DFT results

a Si dangling bond, Si_3 backbonds, near the SiO₂/Si₀.₇₅Ge₀.₂₅(001) interface with Si₀.₇₅Ge₀.₂₅ pseudomorphic to Si (0.8 Å into the Si0.75Ge0.25 from interface 2, total charge 0, reaction: Si• + HCl → Si-Cl + H) was studied in RPBE (remark: one path at one site in one model; the released atom ends up bonded, not free; not checked against measurements), where its initial-state energy relative to the isolated neutral dangling bond and gas-phase HCl equals 1.79 eV, its transition-state energy relative to the isolated neutral dangling bond and gas-phase HCl equals 2.05 eV, its energy of the reaction-path end point relative to the neutral dangling bond and HCl at infinite separation equals 1.11 eV and its ΔE(∞), reactants and products each at infinite separation equals 1.78 eV.

Within HSE06 hybrid DFT, a Si dangling bond (three O back bonds) near the SiO₂/Si(001) interface (model 2) (2.6 Å into the amorphous SiO2 from interface 1, total charge 0, reaction: among the atoms of Si• + HCl, a step that breaks H-Cl and Si-H and forms Si-H and Si-Cl) (remark: one path at one site in one model; the dangling bond's spin starts on another atom; not checked against measurements) is found to have an initial-state energy relative to the isolated neutral dangling bond and gas-phase HCl of -0.35 eV, an energy of the reaction-path end point relative to the neutral dangling bond and HCl at infinite separation of 0.08 eV and a ΔE(∞), reactants and products each at infinite separation of 0.06 eV.

a C dangling bond (backed by three Si) near the interface of SiO2 on the polar faces of 4H-SiC (0.8 Å into the 4H-SiC from interface 2, the C face, (000-1), of 4H-SiC against SiO2, total charge 0, reaction: among the atoms of C• + HCl, a step that breaks Cl-H and forms Si-Cl and O-H) was studied in HSE06 hybrid DFT (remark: one path at one site in one model; not checked against measurements), where its initial-state energy relative to the isolated neutral dangling bond and gas-phase HCl equals 0.37 eV, its energy of the reaction-path end point relative to the neutral dangling bond and HCl at infinite separation equals 1.65 eV and its ΔE(∞), reactants and products each at infinite separation equals 2.86 eV.